Relaxed structures from a DFT study of Ge on C's site next to S on C's site in C (Fd-3m)

They can include metastable forms, forms that only their symmetry keeps from distorting, and reference structures, such as a clean host or a free molecule. Many lattices were held, and may come from another functional. Learned potentials proposed many of the starting structures, and made any amorphous part.

A supercell with the defect (214 C, 1 Ge and 1 S atoms, charge -1, net moment 1 μB), relaxed in HSE06:
216
Lattice="0 0 10.6793 0 -10.6793 0 10.6793 0 0" pbc="T T T"
C 4.017 -6.665 0.449
C 2.229 -4.888 0.446
C 5.775 -4.907 0.449
C 0.439 -3.118 0.437
C 3.998 -3.119 0.446
C 2.228 -1.329 0.437
C 4.007 -10.232 0.45
C 7.532 -10.23 0.474
C 5.779 -8.453 0.452
C 2.269 -8.414 0.451
C 9.34 -8.422 0.474
C 0.454 -6.656 0.453
C 7.562 -6.669 0.452
C 9.342 -4.897 0.45
C 7.524 -3.159 0.452
C 5.766 -1.344 0.453
C 0.567 -10.076 0.558
C 9.186 -1.457 0.559
C 3.131 -9.332 1.344
C 4.898 -7.562 1.341
C 1.346 -7.544 1.344
C 3.119 -5.778 1.337
C 6.671 -5.788 1.341
C 10.237 -5.776 1.343
C 1.332 -3.998 1.333
C 4.888 -4.009 1.337
C 8.443 -4.021 1.344
C 3.108 -2.222 1.333
C 6.654 -2.236 1.344
C 4.885 -0.448 1.343
C 6.651 -9.35 1.358
C 10.249 -9.291 1.381
C 8.46 -7.541 1.358
C 10.204 -2.255 1.362
C 8.401 -0.46 1.381
C 1.365 -0.415 1.362
C 2.247 -10.227 2.248
C 5.768 -10.235 2.243
C 9.341 -10.231 2.237
C 7.563 -8.453 2.236
C 4.013 -8.449 2.232
C 2.232 -6.663 2.229
C 5.788 -6.678 2.231
C 9.345 -6.658 2.243
C 0.445 -4.887 2.228
C 4.003 -4.893 2.227
C 7.559 -4.903 2.233
C 2.218 -3.108 2.222
C 5.773 -3.122 2.23
C 9.337 -3.137 2.248
C 0.434 -1.324 2.226
C 3.997 -1.335 2.228
C 0.448 -8.418 2.258
C 7.528 -1.338 2.258
C 1.341 -9.333 3.127
C 4.893 -9.344 3.124
C 8.453 -9.343 3.127
C 3.122 -7.559 3.116
C 6.677 -7.567 3.123
C 10.239 -7.544 3.135
C 1.339 -5.775 3.115
C 4.896 -5.786 3.116
C 8.454 -5.784 3.124
C 3.111 -4.001 3.112
C 6.669 -4.012 3.116
C 10.229 -4.01 3.124
C 1.328 -2.218 3.111
C 4.885 -2.229 3.115
C 8.443 -2.231 3.127
C 3.12 -0.44 3.124
C 6.654 -0.45 3.135
C 10.229 -0.44 3.123
C 0.446 -10.228 4.012
C 4.007 -10.233 4.003
C 7.561 -10.238 4.016
C 5.79 -8.457 4.011
C 9.347 -8.451 4.015
C 2.236 -8.445 4.005
C 0.451 -6.66 4.007
C 4.011 -6.673 4.006
C 7.567 -6.68 4.011
C 2.227 -4.889 4.002
C 5.783 -4.901 4.006
C 9.343 -4.897 4.003
C 0.441 -3.11 4.004
C 3.999 -3.116 4.002
C 7.555 -3.126 4.005
C 2.22 -1.331 4.004
C 5.77 -1.341 4.008
C 9.338 -1.336 4.012
C 6.676 -9.35 4.903
C 3.129 -9.34 4.885
C 10.239 -9.34 4.903
C 1.349 -7.552 4.887
C 4.903 -7.566 4.897
C 8.46 -7.566 4.902
C 3.121 -5.781 4.891
C 6.676 -5.793 4.897
C 10.239 -5.772 4.884
C 1.335 -3.999 4.888
C 4.891 -4.011 4.892
C 8.45 -4.019 4.886
C 3.109 -2.225 4.888
C 6.662 -2.239 4.888
C 10.229 -2.225 4.896
C 8.449 -0.45 4.904
C 1.335 -0.439 4.896
C 4.882 -0.449 4.884
C 2.25 -10.225 5.764
C 5.762 -10.247 5.766
C 9.346 -10.236 5.798
C 4.015 -8.452 5.782
C 7.573 -8.463 5.799
C 0.468 -8.435 5.77
C 2.238 -6.667 5.781
C 5.792 -6.682 5.788
C 9.357 -6.652 5.766
C 0.45 -4.893 5.771
C 4.007 -4.897 5.782
C 7.562 -4.905 5.782
C 2.224 -3.114 5.777
C 5.777 -3.128 5.781
C 9.335 -3.14 5.764
C 7.545 -1.358 5.77
C 0.44 -1.33 5.792
C 4.004 -1.34 5.771
C 1.388 -9.324 6.639
C 10.266 -7.504 6.633
C 8.434 -2.278 6.639
C 6.613 -0.477 6.634
C 8.477 -9.367 6.703
C 4.898 -9.348 6.671
C 3.136 -7.554 6.669
C 6.685 -7.575 6.682
C 1.353 -5.768 6.665
C 4.901 -5.791 6.673
C 8.459 -5.788 6.671
C 3.115 -4.005 6.668
C 6.664 -4.026 6.669
C 10.235 -4.023 6.653
C 1.336 -2.225 6.663
C 4.878 -2.243 6.665
C 3.133 -0.445 6.653
C 10.218 -0.429 6.7
C 7.471 -10.314 7.516
C 0.521 -10.177 7.53
C 9.424 -8.361 7.516
C 0.44 -3.146 7.532
C 9.287 -1.411 7.53
C 2.256 -1.33 7.532
C 4.011 -10.236 7.559
C 5.791 -8.465 7.568
C 2.26 -8.43 7.556
C 4.019 -6.672 7.562
C 7.575 -6.681 7.568
C 0.478 -6.638 7.553
C 2.238 -4.89 7.556
C 5.782 -4.909 7.562
C 9.346 -4.901 7.559
C 7.54 -3.15 7.556
C 4 -3.128 7.556
C 5.748 -1.368 7.554
C 10.489 -9.094 8.336
C 8.204 -0.7 8.336
C 1.342 -4.013 8.445
C 10.233 -2.28 8.408
C 3.123 -2.232 8.445
C 1.39 -0.444 8.408
C 6.665 -9.372 8.459
C 3.132 -9.334 8.45
C 4.904 -7.565 8.454
C 8.482 -7.555 8.459
C 1.405 -7.495 8.455
C 3.137 -5.77 8.452
C 6.675 -5.794 8.454
C 10.247 -5.775 8.451
C 4.88 -4.027 8.452
C 8.445 -4.022 8.451
C 6.605 -2.295 8.456
C 4.885 -0.457 8.451
S 9.209 -10.1 8.869
C 0.577 -1.467 9.196
C 2.246 -10.223 9.344
C 5.774 -10.248 9.348
C 0.545 -8.352 9.345
C 4.018 -8.449 9.346
C 5.778 -6.668 9.347
C 9.358 -6.664 9.348
C 2.267 -6.635 9.342
C 0.452 -4.891 9.342
C 4.011 -4.901 9.343
C 7.559 -4.908 9.346
C 5.745 -3.157 9.343
C 2.254 -3.144 9.339
C 9.333 -3.136 9.344
C 7.462 -1.435 9.345
C 4.001 -1.341 9.342
C 7.541 -8.431 9.37
C 1.401 -9.276 10.249
C 4.894 -9.346 10.238
C 3.144 -7.539 10.237
C 6.654 -7.544 10.236
C 10.255 -7.536 10.238
C 1.347 -5.77 10.235
C 4.894 -5.784 10.235
C 8.456 -5.785 10.238
C 3.128 -4.018 10.23
C 6.649 -4.034 10.238
C 10.23 -4.011 10.233
C 1.375 -2.265 10.204
C 8.386 -2.291 10.249
C 4.881 -2.237 10.235
C 6.646 -0.465 10.239
C 3.121 -0.441 10.233
Ge 10.235 -0.445 10.218
C 8.325 -9.215 10.386
